{"compound": "hexagonal Al₅Co₂", "space_group": "No. 194", "system": "Ag substituting for Co (AgCo) (12-fold site), 1 out of 8", "method": "HSE06", "near-Fermi-level density of states (DOS, window half-width ≈ 0.4 eV) [states/eV per atom]": 0.220}